6R-CaGe2 (R-3m), r2SCAN structure
functional: HSE06 hybrid DFT
average Fermi velocity: 5.24 ×10⁵ m/s

Pd5Pb3 (C2/c), r2SCAN structure, axes c < b < a
functional: r2SCAN + spin-orbit coupling
average Fermi velocity: 3.68 ×10⁵ m/s

Y₂Au₂In (P4/mbm), relaxed using the r2SCAN functional
functional: LAK
average Fermi velocity: 5.31 ×10⁵ m/s

AlB2-type TiB₂ (P6/mmm), relaxed using the r2SCAN functional
functional: r2SCAN meta-GGA
average Fermi velocity: 6.47 ×10⁵ m/s

KHgAs (P63/mmc), r2SCAN structure
functional: HSE06 hybrid DFT
remark: without dispersion, so weakly bound layers or chains may lie too far apart; its Fermi surface is small, so slight doping could change this greatly; it has a gap, or nearly one, in some functional, so may be no metal
average Fermi velocity: 6.44 ×10⁵ m/s

CaPd2As2 (I4/mmm), r2SCAN structure
functional: LAK
average Fermi velocity: 7.22 ×10⁵ m/s

TlCu₆S₄ (I4/mmm), relaxed using the r2SCAN functional
functional: r2SCAN meta-GGA
average Fermi velocity: 2.57 ×10⁵ m/s

TiRuSi (Ima2), geometry optimized at the r²SCAN level, axis convention c < a < b
functional: HSE06 hybrid DFT
average Fermi velocity: 3.48 ×10⁵ m/s

HfAg (P4/nmm), relaxed using the r2SCAN functional
functional: DFT (PBEsol)
average Fermi velocity: 5.37 ×10⁵ m/s

BaPb₃ (R3̄m), relaxed using the r2SCAN functional
functional: r2SCAN meta-GGA
average Fermi velocity: 7.18 ×10⁵ m/s

SrTl₂ (P6₃/mmc), relaxed using the r2SCAN functional
functional: DFT (PBEsol)
average Fermi velocity: 6.60 ×10⁵ m/s

Y₄PtGa₁₂ (Im3̄m), relaxed using the r2SCAN functional
functional: LAK
average Fermi velocity: 7.10 ×10⁵ m/s

aurostibite (AuSb₂), relaxed using the r2SCAN functional
functional: HSE06 hybrid DFT
average Fermi velocity: 8.93 ×10⁵ m/s

BaPd₂Sb₂ (P4/nmm), relaxed using the r2SCAN functional
functional: DFT (PBEsol)
average Fermi velocity: 5.56 ×10⁵ m/s

michenerite (BiPdTe), relaxed using the r2SCAN functional
functional: r2SCAN + spin-orbit coupling
remark: without dispersion, so weakly bound layers or chains may lie too far apart
average Fermi velocity: 4.62 ×10⁵ m/s

Ba₂Cu₃P₄ (Ibam), geometry optimized at the r²SCAN level, axis convention c < a < b
functional: HSE06 hybrid DFT
average Fermi velocity: 5.75 ×10⁵ m/s

LaRhAs (I4₁md), relaxed using the r2SCAN functional
functional: DFT (PBEsol)
average Fermi velocity: 3.87 ×10⁵ m/s

TlCu2Te2 (I4/mmm), r2SCAN structure
functional: HSE06 hybrid DFT
average Fermi velocity: 7.19 ×10⁵ m/s

ScPtGe (Pnma), relaxed using the r2SCAN functional, b the shortest axis and c the longest
functional: HSE06 hybrid DFT
average Fermi velocity: 6.70 ×10⁵ m/s

CaGaGe (P63/mmc), r2SCAN structure
functional: r2SCAN + spin-orbit coupling
average Fermi velocity: 4.68 ×10⁵ m/s

HfOsSi (P6̄2m), relaxed using the r2SCAN functional
functional: r2SCAN + spin-orbit coupling
average Fermi velocity: 5.33 ×10⁵ m/s

L12 ScGa₃, relaxed using the r2SCAN functional
functional: HSE06 hybrid DFT
average Fermi velocity: 10.4 ×10⁵ m/s

β′-AuZn, relaxed using the r2SCAN functional
functional: r2SCAN meta-GGA
remark: the lattice has imaginary phonons at 295 K in one or more functionals
average Fermi velocity: 15.8 ×10⁵ m/s

alpha-AuSe, r²SCAN geometry, b < c < a setting
functional: r2SCAN + spin-orbit coupling
remark: without dispersion, so weakly bound layers or chains may lie too far apart
average Fermi velocity: 4.47 ×10⁵ m/s

KCu₄As₂ (R3̄m), relaxed using the r2SCAN functional
functional: HSE06 hybrid DFT
average Fermi velocity: 8.87 ×10⁵ m/s

LaOsSi3 (I4mm), r2SCAN structure
functional: HSE06 hybrid DFT
average Fermi velocity: 6.93 ×10⁵ m/s

orthorhombic perovskite SrNbO₃, r2SCAN-optimized geometry with lattice parameters a < c < b
functional: r2SCAN + spin-orbit coupling
average Fermi velocity: 6.52 ×10⁵ m/s

1T-TiTe2 (P-3m1), r2SCAN structure
functional: r2SCAN + spin-orbit coupling
remark: without dispersion, so weakly bound layers or chains may lie too far apart; the lattice has imaginary phonons at 295 K in one or more functionals
average Fermi velocity: 4.06 ×10⁵ m/s

Nb3AsTe3 (P63/m), r2SCAN structure
functional: r2SCAN meta-GGA
average Fermi velocity: 2.79 ×10⁵ m/s

CrB-type YGe (Cmcm), geometry optimized at the r²SCAN level, axis convention c < a < b
functional: r2SCAN + spin-orbit coupling
average Fermi velocity: 5.57 ×10⁵ m/s

Ru₄Al₃B₂ (P4/mmm), relaxed using the r2SCAN functional
functional: HSE06 hybrid DFT
average Fermi velocity: 6.46 ×10⁵ m/s

LuNi₄P₂ (P4₂/mnm), relaxed using the r2SCAN functional
functional: LAK
average Fermi velocity: 2.61 ×10⁵ m/s